Calculated properties

crystal, space group, theory, result
Ba2Pt6InGe, C2/m, DFT-r2SCAN, interband contribution to ε2 at 3 eV 12; interband contribution to ε2 at 5 eV 4.9
NaInGeS4, Cmcm, r2SCAN + SOC, valence-band spin splitting Δv 0.00 meV; valence-band spin-splitting coefficient α 0.00 eV Å; conduction-band spin splitting Δc 0.00 meV; linear spin-splitting coefficient of the conduction band 0.00 eV Å